First-principles data

CoIn3Ni2 (#65); optB88-vdW; volume: 17.5 Å³/atom
Ag4CoNi (#123), lattice fixed to that of CoNiCu4; r²SCAN (remark: without LO-TO splitting); top optical phonon: 383 cm-1
Na2CuSnCl6 (R3); r²SCAN; energy of formation: -1.37 eV/atom
AuCu2SbS4 (I-42m), -1% uniaxial strain along [001]; GGA-PBEsol; volume: 20.1 Å³/atom
AgNb6Pt (#200); optB88-vdW; density of states within about 0.2 eV of the Fermi level: 1.255 states/eV per atom
Mg2Zr2Cd (I4/mmm); HSE; volume: 21.9 Å³/atom
HfRuNiZn (Pmmm); r²SCAN; density of states within about 0.2 eV of the Fermi level: 0.207 states/eV per atom; mean Fermi velocity: 4.392 10⁵ m/s; Drude plasma energy (mean over directions): 3.081 eV; resistivity times mean free path, ρλ (mean over directions): 29.09 10⁻¹⁶ Ω m²
HfSb2 (#129); PET-OMAD-S (machine-learned potential); energy of formation: -0.41 eV/atom
CdP2 (#33); r²SCAN; bulk modulus: 63 GPa
FeRuTaZn (#216); HISS (remark: doubtful: the result may have an error that comes from the set-up or the analysis; without LO-TO splitting); top optical phonon: 226 cm-1
Al4CoCu2Ir (#35); GGA-PBEsol; lowest optical phonon at the zone centre (negative if imaginary): 103.6 cm⁻¹
BaMo2O4 (#63); PET-OMat-S (machine-learned potential) (remark: doubtful: it relaxed to a cell whose proportions differ from the given one's by over 8%); shear modulus (Hill average): 59.16 GPa; Young's modulus (Hill average): 153.9 GPa; highest zone-centre vibration of the computed cell: 577.0 cm⁻¹; Poisson's ratio (Hill average): 0.300; longitudinal speed of sound in a polycrystal: 5.651 km/s; transverse speed of sound in a polycrystal: 3.018 km/s